First-principles data

beta-Si3N4 (space group P63/m), Hg on Si's site, charge -2, atom: N with 2 Si at 1.63 to 1.64 Å and 1 Hg at 2.09 Å, 2.1 Å from the defect
functional: r2SCAN
net Bader charge on N in the ground state: -2.08 e
defect-induced change in the Bader charge on nitrogen: 0.23 e

(101)-oriented α-cristobalite SiO₂ with a single-silanol surface concentration of 4.9 × 10¹⁴ cm⁻², N atom (in C3H10N, which has no bond to the surface; bonded to 2 H and 2 C; donating 2 H bonds to O) of reacted HNEtMe (turned into C3H10N (with H from the slab, with no bond to the surface)), θ = 0.61 nm⁻²
functional: r2SCAN on r2SCAN+rVV10 geometries
remark: other products may be lower
N Bader charge (ground state): -1.19 e
final-state Bader charge of N, including the core-hole charge: -1.20 e
screening electrons gained by the adsorbate with the core hole (Bader count, which overstates charge transfer): 0.14

cubic BN, (O_N–Hᵢ) defect complex, charge 0, atom: N with 4 B at 1.53 to 1.59 Å, 1.9 Å from the defect
functional: r2SCAN
net Bader charge on N in the ground state: -2.20 e
defect-induced change in the Bader charge on nitrogen: -0.01 e

gaseous 1-dimethylamino-2-methyl-2-propanol (Hdmamp), N atom (bonded to 3 C), free molecule
functional: r2SCAN on r2SCAN+rVV10 geometries
N Bader charge (ground state): -1.13 e
final-state Bader charge of N, including the core-hole charge: -1.14 e

orthorhombic Si₂N₂O (space group Cmc2₁), point defect Sb_Si, charge state -1
functional: r2SCAN
Bader effective charge of an individual N atom at a distance of 3.9 Å from the defect center: -2.31 e

Ru(0001)-p(2×2)-O (θ = 1/4, hcp sites), N atom (bonded to O, and to Ru of the surface) of intact adsorbed NO, θ = 0.99 nm⁻²
functional: r2SCAN on r2SCAN+rVV10 geometries
N Bader charge (ground state): 0.19 e
final-state Bader charge of N, including the core-hole charge: -0.33 e
screening electrons gained by the adsorbate with the core hole (Bader count, which overstates charge transfer): 1.09

GaN, (Sn_Ga–V_N) defect complex, charge 0, atom: N with 3 Ga at 1.96 to 1.98 Å and 1 Sn at 2.17 Å, 2.2 Å from the defect
functional: r2SCAN
remark: the vacancy's electrons may be shared out unevenly
net Bader charge on N in the ground state: -1.59 e
defect-induced change in the Bader charge on nitrogen: 0.02 e

AlN(10-10), with one NH2 on each top Al and one H on each top N, surface N atom (bonded to 2 H and Al, and to Hf of the adsorbate; donating an H bond to N; 0.1 Å above the adsorbate-free surface's top heavy atom) beside the adsorbed product of the step N-H* + Hf(NEtMe)4 → N-Hf(NEtMe)3* + HNEtMe, coverage 1.08 per nm²
functional: r2SCAN on r2SCAN+rVV10 geometries
remark: the product may have lower forms
N Bader charge (ground state): -1.59 e
final-state Bader charge of N, including the core-hole charge: -1.44 e

4H-SiC, (Hᵢ–Nᵢ) defect complex, 4H polytype, charge 0, on the C site with 4 Si at 1.88 to 1.90 Å, atom: N with 1 C at 1.41 Å and 2 Si at 1.69 to 1.70 Å, part of the defect
functional: r2SCAN
net Bader charge on N in the ground state: -1.96 e

aminated monoclinic HfO2(001), with 3.8 bridging NH2 and 3.8 bridging OH per nm², surface N atom (bonded to H and 2 Hf, and to Hf of the adsorbate; 0.1 Å below the adsorbate-free surface's top heavy atom) beside the adsorbed product of the step N-H* + HfCl4 → N-HfCl3* + HCl, coverage 0.95 per nm²
functional: r2SCAN on r2SCAN+rVV10 geometries
remark: the surface is metastable, as it has a lower form; the product may have lower forms
N Bader charge (ground state): -1.55 e
final-state Bader charge of N, including the core-hole charge: -1.33 e

Mo(110) surface with a 1/2 ML (2×1) oxygen overlayer in threefold sites, N atom (in C6H18HfN3; bonded to 2 C and Hf, and to Mo of the surface) of reacted Hf(NMe2)4 (split into C6H18HfN3 (on Mo and O) and C2H6N (on Mo)), θ = 0.89 nm⁻²
functional: r2SCAN on r2SCAN+rVV10 geometries
remark: other products may be lower
N Bader charge (ground state): -1.27 e
final-state Bader charge of N, including the core-hole charge: -1.20 e
screening electrons gained by the adsorbate with the core hole (Bader count, which overstates charge transfer): 0.51

2H-WSe₂, (N_Se–V_Se) defect complex, 2H polytype, at the measured lattice, charge -1, atom: N with 3 W at 1.99 to 2.05 Å, part of the defect
functional: r2SCAN
remark: the ground state's spin is unsure
net Bader charge on N in the ground state: -1.25 e

bare Ir(111), N atom (bonded to 3 F, and to Ir of the surface) of intact adsorbed NF3, coverage 0.98 per nm²
functional: r2SCAN on r2SCAN+rVV10 geometries
remark: at best metastable, as a reacted form is lower
N Bader charge (ground state): 0.73 e
final-state Bader charge of N, including the core-hole charge: 0.31 e
screening electrons gained by the adsorbate with the core hole (Bader count, which overstates charge transfer): 1.03

clean TiN(100), N atom (in C4H12NSi; bonded to 2 C and Si, and to Ti of the surface) of the adsorbed product of the step SiMe2(NMe2)2 → SiMe2(NMe2)* + NMe2*, θ = 0.86 nm⁻²
functional: r2SCAN on r2SCAN+rVV10 geometries
remark: the product may have lower forms; the hole is probably overscreened in this small cell
final-state Bader charge of N, including the core-hole charge: -1.28 e
screening electrons gained by the adsorbate with the core hole (Bader count, which overstates charge transfer): 0.50

hydroxyl-covered (0001) face of alpha-Al₂O₃ bearing 15.3 bridged OH groups per square nanometre, N atom (in C9H17N2Zr; bonded to 2 C and Zr; one of 2 alike) of the adsorbed product of the step O-H* + ZrCp(NMe2)3 → O-Zr(C5H5)(NMe2)2* + HNMe2, θ = 0.73 nm⁻²
functional: r2SCAN on r2SCAN+rVV10 geometries
remark: the product may have lower forms
N Bader charge (ground state): -1.29 e
final-state Bader charge of N, including the core-hole charge: -1.21 e
screening electrons gained by the adsorbate with the core hole (Bader count, which overstates charge transfer): 0.15
initial-state ΔBE(N 1s) range across like atoms (max − min): 0.34 eV

bare Si(100) p(2×2) surface with tilted dimers, N atom (bonded to 2 C and Al, and to Si of the surface; one of 2 alike) of intact adsorbed Al(NMe2)3, θ = 0.85 nm⁻²
functional: r2SCAN on r2SCAN+rVV10 geometries
N Bader charge (ground state): -1.58 e
final-state Bader charge of N, including the core-hole charge: -1.38 e
screening electrons gained by the adsorbate with the core hole (Bader count, which overstates charge transfer): 0.25